a mean-field microkinetic model on rev-vdW-DF2 (worse than guessing on published processes) gives Cu thermal ALD on the Cu(111) surface with Cu(acac)2 as the precursor and H₂O as the co-reactant (doses: 10 Pa for 2 s then 100 Pa for 10 s, with 5 s purges, acac: acetylacetonate) (remark: this model missed its lab check; the precursor already loosens a ligand as it lands; the model has no sink for the precursor's carbon, so any that stays limits growth; saturation is unsure, as dense layers rebuild the surface; self-limited growth, with solid C favoured) a net Cu GPC at 400 °C of 0.24 atoms/nm².